compound  space group  system  theory  result
InTe  C2/m  (010) surface, 8.9 Å film  PBEsol  electron affinity 4.47 eV
tetragonal double perovskite Sr2GaSbO6  -  (100) slab, 11.0 Å film  PBE0  ionization energy 7.41 eV